Calculated properties

r2SCAN-D4/SMD//B3LYP-D4 predicts that the SiON wet-etch step in which OH⁻ cleaves the Si-O bond of the model cluster SiF3-OSi(NH2)3 in water (3 added explicit waters, c(etchant) = 1 mol/L, along the associative path) (remark: this method missed its lab check) has a Gibbs energy of activation at 25 °C taken as the largest increase from the reactants or any preceding minimum of 53.5 kJ/mol and a log10(k_Eyring/s⁻¹) per bond at 25 °C with 1 mol/L etchant of 3.4. ωB97M-V/C-PCM//B3LYP-D4 gives the aqueous-phase peracetic acid oxidation of the Si-Ge bond in a Si(GeH3)(OH)2-GeH3 cluster representing SiGe (explicit solvation by 3 extra waters, 1 molar etchant, oxidation in more than one elementary step) (remark: this method missed its lab check; ωB97M-V's barriers for Ge and SiGe are far above those from measured etch rates) a Gibbs energy of activation at 25 °C taken as the largest increase from the reactants or any preceding minimum of 85.2 kJ/mol and a log10(k_Eyring/s⁻¹) per bond at 25 °C with 1 mol/L etchant of -2.1. ωB97M-V/C-PCM//B3LYP-D4 gives B–N bond cleavage in B(OH)2-NHSiH3 (a cluster model of SiBN) by HF together with H3O⁺ in aqueous solution (microsolvated by 3 additional H2O, c(preassociated etchant) = 1 mol/L, associative path) (remark: this method missed its lab check) a Gibbs energy of activation at 25 °C taken as the largest increase from the reactants or any preceding minimum of 34.7 kJ/mol and a common logarithm of the transition-state theory (TST) rate per bond per second with 1 molar pre-associated etchant at 25 °C of 6.7. ωB97M-V/C-PCM//B3LYP-D4 gives Ge–Si bond cleavage in GeH3-SiH3 (a cluster model of SiGe) by F⁻ in aqueous solution (3 extra explicit H2O, [etchant] = 1 M, direct route, no adduct) (remark: this method missed its lab check; ωB97M-V's barriers for Ge and SiGe are far above those from measured etch rates) a Gibbs energy of activation at 25 °C taken as the largest increase from the reactants or any preceding minimum of 159.3 kJ/mol and a log10(k_Eyring/s⁻¹) per bond at 25 °C with 1 mol/L etchant of -15.1. r2SCAN-D4/SMD//B3LYP-D4 predicts that the aqueous oxidation of the Si-Si bond of SiF3-SiH3 (a cluster model of silicon) by H2O2 (3 further explicit waters, etchant at 1 mol/L, multistep oxidation) (remark: this method missed its lab check) has a Gibbs energy of activation at 25 °C taken as the largest increase from the reactants or any preceding minimum of 27.5 kJ/mol and a log10(k_Eyring/s⁻¹) per bond at 25 °C with 1 mol/L etchant of 8.0. LC-ωPBE-D3(BJ)/SMD//B3LYP-D4 gives the aqueous oxidation of the Si-Si bond of Si(SiH3)2(OH)-SiH3 (a cluster model of silicon) by HO2⁻ (1 further explicit water, etchant at 1 mol/L, an alternative to the lowest path found, multistep oxidation) (remark: this method missed its lab check; the vibrations don't confirm a saddle; with so few waters the separated reactants lie too high, so the etchant seems too reactive) a Gibbs energy of activation at 25 °C taken as the largest increase from the reactants or any preceding minimum of 38.7 kJ/mol. r2SCAN-D4/SMD//B3LYP-D4 gives the aqueous cleavage of the Si-Si bond of Si(OH)3-SiH3 (a cluster model of silicon) by water (helped by NH3) (3 further explicit waters, etchant at 1 mol/L, associative path) (remark: this method missed its lab check) a Gibbs energy of activation at 25 °C taken as the largest increase from the reactants or any preceding minimum of 52.1 kJ/mol and a log10(k_Eyring/s⁻¹) per bond at 25 °C with 1 mol/L etchant of 3.7. DLPNO-CCSD(T)/CBS//B3LYP-D4 plus ωB97M-V/SMD solvation predicts that the hydrolytic cleavage of the Si-Si bond of SiH2(OH)-SiH2OH in liquid water (cluster model for Si) (model with 3 extra explicit waters, reacting associatively in pure water) (remark: this method missed its lab check) has a Gibbs energy of activation at 25 °C taken as the largest increase from the reactants or any preceding minimum of 124.7 kJ/mol and a log10 of the Eyring rate constant per bond (s⁻¹) in pure water at 25 °C of -9.1.